cubic ordered In₀.₇₅Ga₀.₂₅P (#215) was studied in r2SCAN, where its volumetric mass density equals 4.60 g cm⁻³, its energy above the lowest-energy combination of other phases equals 19 meV per atom and its cohesive energy equals 3.34 eV/atom.